DFT results

[DFT-HSE06] Cs4Ba2Cl4IBr3 (space group Amm2) (remark: doubtful): directionally averaged hole effective mass (harmonic mean) = 3.694 m_e